AMSET without the carriers' screening of phonons (r²SCAN's bands fitted to HSE06's, with spin-orbit coupling) predicts that Mg8ZnN6 (space group P63/mcm) has a fraction of hole scattering due to polar phonons in the pure crystal at 900 K of 95 %, a thermoelectric power factor (PF) anisotropy ratio, best/worst axis, with hole doping optimized for the best axis (AMSET, T = 900 K) of 22.6, a p-type PF_max (AMSET, best axis, 900 K) of 9.6 μW/(cm K²), a σ (p = 10¹⁹ cm⁻³, 900 K, AMSET) of 2 S/cm and a hole drift mobility μ computed using AMSET at a carrier density of 10¹⁹ cm⁻³ and 900 K of 1 cm²/Vs.

HSE06 predicts that Ba4Nb2O9 (space group P63/m) has an ε_s of 18.5.